Calculations on Mg4Ir7Ge6 (Im-3m) with r²SCAN yield a modulus of rigidity (G) of 83.2 GPa, an elastic modulus (E) of 216 GPa, a Poisson's ratio of 0.30, a D_calc of 11.8 g/cc, a bulk modulus (K) of 178 GPa and an A^U of 0.16.